revTPSS gives WMoO6 [P21/m] (remark: doubtful: it includes the strain energy of another functional's geometry) a ΔEf of -1.85 eV per atom.

GGA-PBE predicts that TiO₂ [P3₂21] (remark: without LO-TO splitting) has a highest-frequency Γ mode without LO–TO splitting of 959 cm⁻¹. When TiO2 (rutile, P42/mnm) is measured, the highest zone-centre phonon is 826 cm⁻¹ (Raman-active B2g mode).

r2SCAN+D3(BJ)-ATM+SOC gives Al₃B₅N₈ [P3m1] (remark: doubtful: it includes the strain energy of another functional's geometry) a ΔEf of -0.63 eV per atom.

r²SCAN gives Au4GaPb [R3] (remark: doubtful: it includes the strain energy of another functional's geometry) a ΔEf of 0.01 eV per atom.

GGA-PBEsol gives NiAl₂ [P-3m1] (+0.5% biaxial strain in the (0001) plane) (remark: doubtful) an average Fermi velocity of 5.801 10⁵ m/s.

DFT-LDA gives PbSnO₃ [P4mm] an electron effective mass m* of 0.28 m_e.

GGA-PBE gives ScAlN₂ [R-3m] (+3.6% biaxial strain in the (10-10) plane) a hole effective mass (harmonic mean over directions) of 0.476 m_e, a strain energy of 35.41 meV per atom and a mean in-plane normal stress in the tension-positive convention of 14.63 GPa.

GGA-PBEsol gives Sn₂WO₅ [C2/m] a ΔEf of -1.73 eV per atom.

GGA-PBE gives ZnSiP₂ [I-42d] (on the lattice of ZnGeP2) a mean NN distance of 2.342 Å and an average nearest-neighbor distance at the 4-coordinate Si site of 2.312 Å.

HSE06@PBE predicts that AuAlF4 [Cmmm] (on the lattice of AgAlF4) has a computed minimum direct energy gap of 2.336 eV.

r²SCAN predicts that InGaZnO4 [R3m] has an electron effective mass m* of 0.22 m_e. As measured, InGaZnO4 (amorphous) has an electron mass of 0.34 m_e.

GGA-PBE predicts that NiPt₃Si₄ [Pm] (+1% biaxial strain in the (100) plane) has a density of electronic states g(E) within roughly 0.2 eV on either side of the Fermi level of 0.294 states/eV per atom, a strain energy of 2.581 meV per atom and a mean in-plane normal stress in the tension-positive convention of 2.802 GPa.

WC predicts that NbVC [P4/nmm] has a computed band-gap energy of 0.00 eV.

r²SCAN gives Co₂As [P4/nmm] (on the lattice of Cu2As) a density of electronic states g(E) within roughly 0.2 eV on either side of the Fermi level of 0.660 states/eV per atom, a spin polarisation in the vicinity of the Fermi level of -45.38 % and a largest atomic spin magnetic moment of 1.974 Bohr magnetons.

RPBE gives TiMoCoAl [F-43m] a density of electronic states g(E) within roughly 0.2 eV on either side of the Fermi level of 1.042 states/eV per atom, an average Fermi velocity of 2.472 10⁵ m/s, a spin polarisation in the vicinity of the Fermi level of -10.18 % and a largest atomic spin magnetic moment of 1.455 Bohr magnetons.

WC predicts that HfZrO4 [I41/a] has a computed band-gap energy of 4.27 eV.

PET-MAD-S 1.6 (machine-learned potential) gives cuprite Cu₂O a minimum optical phonon frequency ω_min at the Γ point (imaginary modes negative) of 64.51 cm⁻¹.

PET-OMat-S (machine-learned potential) gives InGaPSb [R3m] a ΔEf of -0.20 eV per atom.

GGA-PBE gives Mo₃Ni [Pm-3m] a density of electronic states g(E) within roughly 0.2 eV on either side of the Fermi level of 0.811 states/eV per atom and an average Fermi velocity of 5.383 10⁵ m/s.

GGA-PBEsol gives Al₃InN₄ [P-43m] (at 3 GPa) a computed minimum direct energy gap of 2.483 eV.

PBE+U predicts that V6Ag3O13 [C2/m] has a largest atomic spin magnetic moment of 1.530 Bohr magnetons.

DFT-LDA gives Sn5Ge3 [Cm] a computed band-gap energy of 0.00 eV.

GFN1-xTB (tight binding) predicts that In₄Ga₃ScN₈ [Pm] (remark: without LO-TO splitting) has a highest-frequency Γ mode without LO–TO splitting of 563 cm⁻¹.

r²SCAN gives In₂AlAs₂Sb [P3m1] (at 2 GPa) (remark: without LO-TO splitting) a highest-frequency Γ mode without LO–TO splitting of 329 cm⁻¹.

r²SCAN predicts that W₂MoGeSi₅ [Cm] (+3% biaxial strain in the (100) plane) has an a of 11.96 Å, a cell length b of 4.706 Å, a lattice parameter c of 4.686 Å, a mass density of 8.674 g/cc, a mean NN distance of 2.585 Å and a shortest bond length from Mo to its first coordination sphere of 2.571 Å.

GW (G0W0 from PBEsol) gives InAlAsSb [Pmm2] (-0.75% biaxial strain in the (100) plane) a computed minimum direct energy gap of 0.587 eV.

GGA-PBEsol predicts that Sn₅Ge₁₁ [Pmm2] (+0.75% biaxial strain in the (010) plane) has an a of 4.239 Å, a cell length b of 16.77 Å, a lattice parameter c of 5.998 Å, a mass density of 5.421 g/cc, a mean NN distance of 2.523 Å and a shortest bond length from Sn to its first coordination sphere of 2.636 Å.

GGA-PBEsol gives GeSiN2O [Cc] a V/N of 12.9 A^3/atom.

GGA-PBEsol predicts that TaNbO5 [Pmc21] has a hole effective mass (harmonic mean over directions) of 1.739 m_e.

GGA-PBEsol predicts that ZrCd₂ [I4/mmm] (-1.5% biaxial strain in the (001) plane) has a density of electronic states g(E) within roughly 0.2 eV on either side of the Fermi level of 0.627 states/eV per atom, an average Fermi velocity of 5.596 10⁵ m/s and a mean in-plane normal stress in the tension-positive convention of -1.593 GPa.

PW91 gives GeZrN₂ [P-6m2] an average Fermi velocity of 2.577 10⁵ m/s.

r²SCAN gives ZrN [P-6m2] (remark: doubtful: it includes the strain energy of another functional's geometry) a total energy with respect to the NiAs structure type of 50.55 meV per atom.